Computed values

We ran HISS on the Sr$_2$ZnPAs(100) surface (Cmc2$_1$, No. 36) (8.4 Å thick layer) and found that its calculated VBM–CBM gap is 1.39 eV. We ran DFT-r2SCAN on the (100) surface of FeAsO4 (Pmn21) (11.6 Å film) (remark: not the ground state) and found that its IP is 7.61 eV.